dissociation of adsorbed H2 into 2 H adatoms on Mo(110) with PF3 preadsorbed at 3.6 nm⁻², 1.12 nm² cell
functional: harmonic transition-state theory on optB88-vdW//rev-vdW-DF2
remark: the same calculation in rev-vdW-DF2 missed its lab check on clean surfaces' barriers
log10 of the backward rate constant in site⁻¹ s⁻¹ at 300 °C and unit coverages: 5.3

YAG (Y3Al5O12) in #230, rhodium substituting for aluminum, on the 16a site with 6 O neighbours at a mean 1.92 Å, in the growth that favours it most, with chemical potentials relative to the elements of -0.43 eV for Rh and -6.49 eV for Al
functional: r2SCAN with HSE06 band edges
remark: an unsure finite-size correction; not checked against measurements
defect formation energy of the +3 charge state for EF at the valence band edge: -3.03 eV

bare RuAl(110) surface, C atom (bonded to H and 2 C; one of 4 alike) of intact adsorbed MgCp2, coverage 1.00 per nm²
functional: r2SCAN on r2SCAN+rVV10 geometries
remark: partly dissociated, with a bond stretched by over 18%; at best metastable, as a reacted form is lower
atoms-in-molecules (AIM) charge on C in the ground state: -0.10 e

surface reaction Ta(CH3)NCl2(ads) + H(ads) → TaNCl2(ads) + CH4(ads) on N-terminated ε-TaN(10-11)
functional: harmonic transition-state theory on optB88-vdW//rev-vdW-DF2
remark: the same calculation in rev-vdW-DF2 missed its lab check on barriers
log10 of the forward rate constant in s⁻¹ at 200 °C, per site at unit coverages: -5.7
log10 of the forward rate constant in s⁻¹ at 300 °C, per site at unit coverages: -2.5
log10 of the forward rate constant in s⁻¹ at 400 °C, per site at unit coverages: -0.2
log10 of the backward rate constant in site⁻¹ s⁻¹ at 300 °C and unit coverages: 0.4

α-quartz SiO2(10-10) with 7.6 vicinal silanols per nm², after replacing 2.3 OH per nm² by F, 1.31 nm² cell
functional: HSE06//r2SCAN+rVV10
vacuum level shift relative to the unmodified surface, referenced to the electrostatic potential deep in the slab: -0.04 eV

single interstitial Ni atom in a-LaAlO3, charge -1, mean over cells' lowest sites
functional: r²SCAN
remark: a learned potential made the glass; charge or spin leaves the guest in some cells
Bader charge of Ni: -0.42 e
net spin moment: 1 μB

SiH4* + F* → SiH3* + HF* step on Si-terminated WSi2(112) (tetragonal phase) at 16.9 nm⁻² F precoverage, 1.24 nm² cell
functional: RPBE//rev-vdW-DF2
remark: the surface itself rearranges; the layer rearranges into a lower form than its reference; the layer has a lower arrangement that the search missed; the layer rearranges into a higher form than its reference, and a lower one may exist; may include a further rebuilding of the surface
transition-state energy relative to the separately adsorbed reactants: 3.10 eV

α-Al2O3 (0001), clean surface, ligand transfer O* + PCl3 → O-PCl2* + Cl*, which hands Cl to a top Al atom (originally bonded to 3 O), 1.37 nm² cell
functional: r2SCAN+rVV10
remark: not checked against measurements; no saddle was found
energy barrier from the start of the reaction path: 0.00 eV

amorphous 1:1:2 indium-gallium-zinc oxide, O atom (bonded to 2 In and 2 Zn; to 2 In and 1 Zn without the defect; 3.90 Å from the defect) at interstitial H (charge +1; as a hydroxyl; nearest metals Zn at 2.4 Å, Zn at 2.6 Å, Zn at 2.8 Å, Ga at 2.9 Å and In at 3.0 Å)
functional: r²SCAN
remark: such values missed their lab check; a learned potential made the glass; includes a lasting rearrangement of the glass
nuclear quadrupole coupling constant C_Q of ¹⁷O: -1.90 MHz
ηQ: 0.70

amorphous In-Ga-Zn oxide (In:Ga:Zn = 2:1:1), O atom (bonded to 3 In and 1 Ga; 2.48 Å from the defect) at interstitial H (charge -1; as H on metal; nearest metals In at 1.8 Å, Ga at 1.9 Å, Ga at 2.7 Å, Ga at 3.2 Å and In at 3.2 Å)
functional: r²SCAN
remark: such values missed their lab check; a learned potential made the glass; the structure isn't a minimum in HSE06; usually not the lowest form at this charge; includes a lasting rearrangement of the glass
nuclear quadrupole coupling constant C_Q of ¹⁷O: 3.47 MHz
ηQ: 0.58

Co in #194, brittle cleavage on a (0001) plane containing an interstitial boron layer, 4.78 B per nm² or 1 per 4 primitive cells of the plane, neutral cell, cut between atomic planes 1.98 Å apart
functional: RPBE on rescaled PBEsol geometries
remark: not checked against measurements; a lower form of the guests in the crystal wasn't tried
change in relaxed cleavage energy per boron atom (energy of segregation from the crystal to the cleaved surface, negative means embrittlement): -0.02 eV
relaxed (W_sep − W_sep,pure)/W_sep,pure: -0.4 %
relaxed work of separation W_sep (both surfaces combined): 3.78 J/m^2

SiMe2(NMe2)2 adsorbed on bare hexagonal La2O3(0001), coverage 0.83 per nm², intact
functional: RPBE-D3//r2SCAN+rVV10
remark: not checked against measurements
electronic adsorption energy ΔE_ads, exothermic negative: -0.72 eV

cubic BN, nickel substituting for boron, net spin 2 μB at charge -1 and 1 μB at charge -2
functional: HISS + one-dimensional multiphonon theory with HSE06 coupling
remark: such values missed their lab check badly, and real capture can be far faster
direct MPE electron capture cross section at 300 K (initial charge -1): 1.6e-18 cm²

NH2- and NH-covered beta-phase Si3N4(0001) (6.0 and 6.0 per nm², respectively), O atom (in C5CrO5; bonded to C; 2.4 Å above the adsorbate-free surface's top heavy atom; one of 4 alike) of the adsorbed product of the step Cr(CO)6 → Cr(CO)5* + CO, coverage 0.67 per nm²
functional: r2SCAN on r2SCAN+rVV10 geometries
remark: the product may have lower forms; less sure, as electrons probably drifted into a level that the hole pulls down
net Bader charge of the core-ionized oxygen atom, core-hole charge included: -0.70 e
change in adsorbate Bader electron population from the ground state to the core-hole state (overestimates electron transfer): 0.14

OSG (SiCOH) with a Si-CH2-Si to Si-O-Si ratio of 1:3 (Si32C16O48H32 cell), reaction Si-C + H2S → Si-SH + H-C of one molecule with one Si-C bond, at one 1.86 Å bond picked as typical, with the attacked Si bonded to 2 O and 2 C, and the leaving C to 2 H and 2 Si at angles of 107°, 110° and 115° to the bond, before the molecule comes
functional: r2SCAN+rVV10
remark: the glass is a bond-switching model
net Bader charge of the silicon atom under attack: 3.04 e
Bader charge q(C) of the leaving atom: -1.40 e

HfO2 in #29, carbon substituting for oxygen paired with titanium substituting for hafnium, charge -1, spin 1/2, on the O site with 3 Hf at a mean 2.10 Å, about C1 symmetry, nucleus: Ti with 1 C at 1.89 Å and 6 O at 2.07 to 2.38 Å, part of the defect, 1.89 Å from the atom with the most spin
functional: HSE
remark: transition-metal guests' couplings missed their lab check; this charge is never the stable one; the electron may be partly the host's own; the orbital term is left out, and may be large
dipolar hyperfine constant T for ⁴⁷Ti (A∥ = a_iso + 2T): 2.36 MHz